compound; symmetry; case; theory; magnetic moment per atom [Bohr magnetons per atom]
V6AlGa; #115; under biaxial strain of -1% in the (001) plane; r2SCAN; 0.4
CaCoF5; #12; under biaxial strain of -2% in the (001) plane; PBEsol; 0.0